CsNa2TiCl6 in #1 was studied in r2SCAN+U+rVV10, where its electron DOS mass m_de equals 6.4 m0, its N_C (300 K) equals 4.1e+20 per cm³, its energy separation to the next conduction band of the same spin equals 0.05 eV, its energy distance to the bottom of the conduction band of opposite spin equals 0.67 eV, its effective hole mass equals 13 m0 and its density of states effective mass of holes equals 8.2 m0.
Within r²SCAN, strontium aluminum niobate in #225 is found to have an electron DOS mass m_de of 3.5 m0, a N_C (300 K) of 1.7e+20 per cm³, an energy separation between the two lowest conduction bands of 0.00 eV, an effective hole mass of 1.8 m0, a density of states effective mass of holes of 5.1 m0 and a valence band effective density of states N_v at room temperature of 2.9e+20 per cm³.
SnVSbO6 in #102 was studied in r2SCAN+U, where its electron DOS mass m_de equals 0.35 m0, its N_C (300 K) equals 5.2e+18 per cm³, its energy separation to the next conduction band of the same spin equals 0.30 eV, its effective hole mass equals 10 m0, its density of states effective mass of holes equals 11 m0 and its valence band effective density of states N_v at room temperature equals 9.5e+20 per cm³.
SrAgBeF5 in #63 was studied in r²SCAN, where its electron DOS mass m_de equals 0.69 m0, its N_C (300 K) equals 1.4e+19 per cm³, its energy separation between the two lowest conduction bands equals 2.38 eV, its effective hole mass equals 4.8 m0, its density of states effective mass of holes equals 9.8 m0 and its valence band effective density of states N_v at room temperature equals 7.7e+20 per cm³.
Within r²SCAN, CeRuH6 in #166 is found to have an electron DOS mass m_de of 19 m0, a N_C (300 K) of 2.1e+21 per cm³, an energy separation between the two lowest conduction bands of 0.07 eV, an effective hole mass of 3.4 m0, a density of states effective mass of holes of 16 m0 and a valence band effective density of states N_v at room temperature of 1.6e+21 per cm³.
BaIrTeO6 in #149 was studied in r²SCAN, where its electron DOS mass m_de equals 6.7 m0, its N_C (300 K) equals 4.4e+20 per cm³, its energy separation to the next conduction band of the same spin equals 0.01 eV, its energy distance to the bottom of the conduction band of opposite spin equals 1.77 eV, its effective hole mass equals 6.2 m0 and its density of states effective mass of holes equals 5.1 m0.
Sr2CaO3 in #70 was studied in r²SCAN, where its electron DOS mass m_de equals 1.2 m0, its N_C (300 K) equals 3.5e+19 per cm³, its energy separation between the two lowest conduction bands equals 0.00 eV, its effective hole mass equals 1.5 m0, its density of states effective mass of holes equals 3.8 m0 and its valence band effective density of states N_v at room temperature equals 1.8e+20 per cm³.
Rb3PtH5 in #127 was studied in r²SCAN, where its electron DOS mass m_de equals 2.9 m0, its N_C (300 K) equals 1.2e+20 per cm³, its energy separation between the two lowest conduction bands equals 0.00 eV, its effective hole mass equals 1.2 m0, its density of states effective mass of holes equals 1.1 m0 and its valence band effective density of states N_v at room temperature equals 3e+19 per cm³.
BaCe2NpN5 in Immm was studied in r²SCAN, where its electron DOS mass m_de equals 22 m0, its N_C (300 K) equals 2.6e+21 per cm³, its energy separation to the next conduction band of the same spin equals 0.00 eV, its density of states effective mass of holes equals 24 m0, its valence band effective density of states N_v at room temperature equals 3e+21 per cm³ and its energy offset ΔE to the next same-spin valence band equals 0.95 eV.
palladium(II) bromide in #15 was studied in r2SCAN+rVV10, where its electron DOS mass m_de equals 1.4 m0, its N_C (300 K) equals 4.3e+19 per cm³, its energy separation between the two lowest conduction bands equals 0.00 eV, its effective hole mass equals 1.7 m0, its density of states effective mass of holes equals 1.8 m0 and its valence band effective density of states N_v at room temperature equals 6.1e+19 per cm³.
Ag3MoCl7 in #8 was studied in r2SCAN+U+rVV10, where its electron DOS mass m_de equals 1.3 m0, its N_C (300 K) equals 3.7e+19 per cm³, its energy separation to the next conduction band of the same spin equals 2.63 eV, its energy distance to the bottom of the conduction band of opposite spin equals 2.02 eV, its effective hole mass equals 4.8 m0 and its density of states effective mass of holes equals 4.2 m0.
C16H13N3S in #2 was studied in r2SCAN+rVV10, where its electron DOS mass m_de equals 4.9 m0, its N_C (300 K) equals 2.7e+20 per cm³, its energy separation between the two lowest conduction bands equals 0.06 eV, its effective hole mass equals 11 m0, its density of states effective mass of holes equals 9.0 m0 and its valence band effective density of states N_v at room temperature equals 6.7e+20 per cm³.
Within r2SCAN+U, NaCrTiO4 in #74 is found to have an electron DOS mass m_de of 2.6 m0, a N_C (300 K) of 1.1e+20 per cm³, an energy separation to the next conduction band of the same spin of 0.00 eV, an effective hole mass of 10 m0, a density of states effective mass of holes of 10 m0 and a valence band effective density of states N_v at room temperature of 7.9e+20 per cm³.
Within r²SCAN, thallium dihydrogen arsenate in #122 is found to have an electron DOS mass m_de of 5.2 m0, a N_C (300 K) of 3e+20 per cm³, an energy separation between the two lowest conduction bands of 0.45 eV, an effective hole mass of 3.6 m0, a density of states effective mass of holes of 3.2 m0 and a valence band effective density of states N_v at room temperature of 1.4e+20 per cm³.
LiGd3SiS7 in #173 was studied in r²SCAN, where its electron DOS mass m_de equals 1.3 m0, its N_C (300 K) equals 3.6e+19 per cm³, its energy separation to the next conduction band of the same spin equals 0.10 eV, its energy distance to the bottom of the conduction band of opposite spin equals 0.06 eV, its effective hole mass equals 1.7 m0 and its density of states effective mass of holes equals 1.9 m0.
LiNdP4N8 in #62 was studied in r²SCAN, where its electron DOS mass m_de equals 2.9 m0, its N_C (300 K) equals 1.3e+20 per cm³, its energy separation between the two lowest conduction bands equals 0.00 eV, its effective hole mass equals 3.9 m0, its density of states effective mass of holes equals 6.4 m0 and its valence band effective density of states N_v at room temperature equals 4e+20 per cm³.
Ba4N2ICl in #166 was studied in r2SCAN+rVV10, where its electron DOS mass m_de equals 1.4 m0, its N_C (300 K) equals 4.1e+19 per cm³, its energy separation between the two lowest conduction bands equals 0.28 eV, its effective hole mass equals 2.2 m0, its density of states effective mass of holes equals 5.0 m0 and its valence band effective density of states N_v at room temperature equals 2.8e+20 per cm³.
Within r2SCAN+U, BaMoSbO6 in #149 is found to have an electron DOS mass m_de of 15 m0, a N_C (300 K) of 1.4e+21 per cm³, an energy separation to the next conduction band of the same spin of 0.02 eV, an effective hole mass of 4.3 m0, a density of states effective mass of holes of 4.9 m0 and a valence band effective density of states N_v at room temperature of 2.7e+20 per cm³.
Na2PaTe3 in C2/m was studied in r2SCAN+rVV10, where its electron DOS mass m_de equals 11 m0, its N_C (300 K) equals 8.8e+20 per cm³, its energy separation to the next conduction band of the same spin equals 0.00 eV, its density of states effective mass of holes equals 30 m0, its valence band effective density of states N_v at room temperature equals 4.1e+21 per cm³ and its energy offset ΔE to the next same-spin valence band equals 1.08 eV.
Within r2SCAN+rVV10, Cs4(O2)F3 in #15 is found to have an electron DOS mass m_de of 10 m0, a N_C (300 K) of 8.2e+20 per cm³, an energy separation to the next conduction band of the same spin of 0.00 eV, an energy distance to the bottom of the conduction band of opposite spin of 2.72 eV, an effective hole mass of 23 m0 and a density of states effective mass of holes of 12 m0.
Within r2SCAN+rVV10, RbLaTeBr2 in #63 is found to have an electron DOS mass m_de of 1.2 m0, a N_C (300 K) of 3.2e+19 per cm³, an energy separation between the two lowest conduction bands of 1.55 eV, an effective hole mass of 12 m0, a density of states effective mass of holes of 19 m0 and a valence band effective density of states N_v at room temperature of 2.1e+21 per cm³.
Ni15Ti4O24 in #164 was studied in r2SCAN+U, where its electron DOS mass m_de equals 6.1 m0, its N_C (300 K) equals 3.8e+20 per cm³, its energy separation to the next conduction band of the same spin equals 0.05 eV, its energy distance to the bottom of the conduction band of opposite spin equals 0.02 eV, its effective hole mass equals 3.2 m0 and its density of states effective mass of holes equals 2.8 m0.
PbFCl-type calcium fluorobromide in #129 was studied in r2SCAN+rVV10, where its electron DOS mass m_de equals 0.83 m0, its N_C (300 K) equals 1.9e+19 per cm³, its energy separation between the two lowest conduction bands equals 0.20 eV, its effective hole mass equals 3.7 m0, its density of states effective mass of holes equals 7.9 m0 and its valence band effective density of states N_v at room temperature equals 5.6e+20 per cm³.
SrEuGe2N4 in #82 was studied in r²SCAN, where its electron DOS mass m_de equals 0.19 m0, its N_C (300 K) equals 2.1e+18 per cm³, its energy separation to the next conduction band of the same spin equals 0.54 eV, its energy distance to the bottom of the conduction band of opposite spin equals 0.20 eV, its density of states effective mass of holes equals 39 m0 and its valence band effective density of states N_v at room temperature equals 6e+21 per cm³.